DFT results

With DFT (r2SCAN), we obtain for Zr$_{2}$VMo$_{3}$ intermetallic (R-3m) a n(Zr 4d) per atom summed over filled states of 2.9, an occupied Zr 4d band centre relative to E$_{F}$ of -1.49 eV, a n(V 3d) per atom summed over filled states of 3.8, an occupied V 3d band centre relative to E$_{F}$ of -1.35 eV, a n(Mo 4d) per atom summed over filled states of 5.3 and an occupied Mo 4d band centre relative to E$_{F}$ of -2.06 eV. With DFT (r2SCAN), we obtain for Ca2Cu2Zn (C2/c) a bulk modulus B of 52 GPa. Calculations on the calcium cobalt neptunium oxide Ca$_{2}$CoNpO$_{6}$ (P2$_{1}$/c) with r2SCAN+U yield a modulus of the Co atomic spin moment with SO coupling of 2.58 μB, a modulus of the Np atomic spin moment with SO coupling of 1.08 μB and a total m$_{s}$ (with SOC) of 3.95 μB per formula unit. Calculations on the potassium calcium arsenide KCaAs (P4/nmm) with r2SCAN+rVV10 yield a hole effective mass in the ab plane of 3.0 m₀ and a hole effective mass along c of 10 m₀. Calculations on the rubidium gadolinium oxide Rb$_{5}$GdO$_{4}$ (Pmmn) with r2SCAN+rVV10 shifted to the HSE06 gap yield a long-wavelength refractive index of 1.71, an optical dielectric constant of 2.93, an optical constant n at 589 nm of 1.75, an optical anisotropy Δn in the long-wavelength limit of 0.022, an optical birefringence at 589 nm of 0.026 and an Abbe's number of 25. Calculations on Ba$_{2}$AgAl$_{2}$ intermetallic (C2/c) with DFT (r2SCAN) yield a bulk modulus B of 32 GPa. Calculations on the calcium nickel rhodium antimonide Ca$_{2}$Ni$_{3}$RhSb$_{4}$ (P-4m2) with DFT (r2SCAN) yield a free-carrier plasma frequency of 3.91 eV, an rms Fermi velocity ⟨v_F²⟩^(1/2) of 4.32 ×10⁵ m/s, a ρ$_{0}$ × λ of 15.1 ×10⁻¹⁶ Ω m², a smallest intraband plasma frequency of 2.75 eV, a largest principal plasma frequency of 4.37 eV and a best-axis ρλ of 12.0 ×10⁻¹⁶ Ω m². Calculations on C$_{13}$H$_{18}$N$_{2}$O$_{7}$ (P1) with r2SCAN + spin-orbit coupling yield a band gap E$_{g}$ including spin-orbit coupling (r2SCAN) of 3.99 eV. With DFT (r2SCAN), we obtain for Zr$_{4}$FeZn intermetallic (P4/mcc) an electric field gradient V$_{zz}$ at Zr of 6.68 ×10²¹ V/m², a Zr-site field-gradient asymmetry parameter of 0.76, a Zr quadrupolar coupling magnitude of 28.4 MHz, a highest Zr NQR frequency of 7.82 MHz, an electric field gradient V$_{zz}$ at Fe of -3.20 ×10²¹ V/m² and a Fe-site field-gradient asymmetry parameter of 0.00. With DFT (r2SCAN), we obtain for TaRh$_{2}$Au intermetallic (P4/mmm) an atomic volume of 15.3 Å³/atom. Calculations on PaCo2Ni (P4/mmm) with DFT (r2SCAN) yield an average Bader volume of Pa of 17.6 Å³, an average Bader volume of Co of 12.2 Å³ and an average Bader volume of Ni of 12.4 Å³. With DFT (r2SCAN), we obtain for BaAgScF6 (P-31c) a rigidity modulus of 12.5 GPa, a Young modulus of 34.7 GPa, a lateral contraction ratio ν of 0.38, a density ρ of 4.14 g cm⁻³, a bulk modulus B of 47.0 GPa and a universal elastic anisotropy index of 2.8. Calculations on C$_{20}$H$_{15}$NO$_{3}$ (P-1) with r2SCAN+rVV10 yield a m$_{e}$* of 14.00 m₀. Calculations on Zr$_{6}$RhSn$_{2}$ intermetallic (P-62m) with DFT (r2SCAN) (remark: metallic, and in good metals electrons carry most of the heat) yield a ratio of bulk to shear moduli (K/G) of 2.14, a longitudinal speed of sound of 5.05 km s⁻¹, a shear-wave speed c$_{s}$ of 2.71 km s⁻¹, an average speed of sound of 3.02 km s⁻¹, a Θ$_{D}$ of 322 K and a minimal lattice thermal conductivity (k$_{min}$) of 0.74 W/m-K. Calculations on the tantalum palladium selenide Ta$_{2}$PdSe$_{6}$ (C2/m) with r2SCAN+rVV10 yield a D(E$_{F}$) with spin-orbit interaction of 0.15 per eV per atom. With DFT (r2SCAN), we obtain for TaNiRuRh intermetallic (Pmmm) a NN Ni–Rh separation of 2.65 Å and a NN Ta–Ru separation of 2.65 Å.